clean Si(100)-p(2×2) with buckled dimers, one impact of a neutral 50 eV Kr atom, normal incidence, impact line 1.79 Å from a top Si atom and 0.84 Å from another Si atom 1.4 Å below the top, slab at 0 K, at peak force on the projectile / r2SCAN (remark: not checked against measurements; one trajectory, not a mean) / relative potential energy (reference: substrate at rest, projectile far from the surface) 12.73 eV
fluorinated monoclinic HfO2(-111) surface with 18.3 F atoms per nm², one impact of a neutral 25 eV Br atom, θi = 0°, b = 1.14 Å from F at +1.0 Å and 1.30 Å from Hf at −0.5 Å relative to the top, T_slab = 0 K, at max force on the projectile / PBEsol on r2SCAN geometries (remark: not checked against measurements; one trajectory, not a mean) / relative potential energy (reference: substrate at rest, projectile far from the surface) 10.38 eV
β-Si3N4(0001) with 6.0 F and 6.0 NH per nm², one impact of a neutral 50 eV Ar atom, incident along the normal, aimed at a point 0.1 Å from the highest Si atom, on a line that passes 0.93 Å from F 1.1 Å above the top and 0.10 Å from Si 0.1 Å below the top, slab at 0 K, at the moment of the greatest force on the projectile / RPBE on r2SCAN geometries (remark: not checked against measurements; one trajectory, not a mean) / relative potential energy (reference: substrate at rest, projectile far from the surface) 19.63 eV
bare TiN(100), one impact of a neutral 25 eV Ar atom, incident along the normal, on a line that passes 0.63 Å from N at the top and 1.49 Å from Ti 0.2 Å below the top, slab at 0 K, at the moment of the greatest force on the projectile / r2SCAN+rVV10 on r2SCAN geometries (remark: not checked against measurements; one trajectory, not a mean) / relative potential energy (reference: substrate at rest, projectile far from the surface) 14.52 eV